PBEsol run on CoPd, (10-10)-oriented film, roughly 9 Å in thickness, a {211} face of the cubic parent, outermost palladium substituted with iridium finished: density of states within about 0.2 eV of the Fermi energy = 1.358 states/eV per atom, spin polarisation of the electronic states near the Fermi level = -42.08 %, maximum local spin moment = 1.956 Bohr magnetons
mBEEF run on (110)-oriented BaMgGe surface (P213), film 15.3 angstroms in thickness finished: calculated band gap Eg = 0.4 eV
PBEsol run on HfZrNb2Sn2 (I4mm), Sb on the Sn site (next to 4 Hf, 4 Nb and 1 Zr), substitution level 1/10 finished: density of states within about 0.4 eV of the Fermi energy = 0.537 states/eV per atom
r²SCAN+D3(BJ) run on Y4Ag3Ga (R-3m), neutral Ag vacancy (site 1 of 2), 32-site supercell finished: density of states within about 0.4 eV of the Fermi energy = 0.746 states/eV per atom
HISS run on Rh3Pt5 (I4/mmm), Ag substituting for Pt (next to 6 Pt and 6 Rh), 1 in 20 finished: density of states within about 0.4 eV of the Fermi energy = 1.016 states/eV per atom
PBEsol run on VPd11 (Cmmm) finished: ΘD (elastic) = 340.0 K
LDA run on D019 Fe3Ga finished: density of states within about 0.4 eV of the Fermi energy = 1.061 states/eV per atom, spin polarisation of the electronic states near the Fermi level = -6.18 %, maximum local spin moment = 1.749 Bohr magnetons; vs observed: Fe3Ga (Fm-3m): ordered moment = 1.5 μB (for Fe, 298 K, site A)
HSE06 run on Y3Rh2Sn (P4/mmm) finished: density of states within about 0.2 eV of the Fermi energy = 0.315 states/eV per atom